Simulation summary

Calculations on largely disordered BeSr on amorphous Al2O3 with 7 O/nm² between them with DFT-r2SCAN (remark: a learned potential made the glass; this method failed its lab check) yield an effective work function of 3.091 eV.
Calculations on Ga2AsSb with an a-B0.9Ba0.1O1.24N0.14 overlayer with DFT-r2SCAN (remark: a learned potential made the glass; this method failed its lab check) yield a dielectric layer mass density of 2.211 g cm⁻³ and an optical dielectric constant of the insulator of 2.247.
With DFT-r2SCAN, we obtain for a Ti3Ga/InGaP2(001) Schottky junction an areal energy density of the interface of -0.28 J/m².
Calculations on an Al3Sc(111)/rutile-type MgF2(110) stack with r²SCAN+rVV10 (remark: this method failed a lab check: a work of adhesion's change between two substrates) yield a work of separation of 0.52 J/m², an adhesion energy Wad (capped at twice the metal's surface energy) of 0.52 J/m² and a θc of 131 degrees.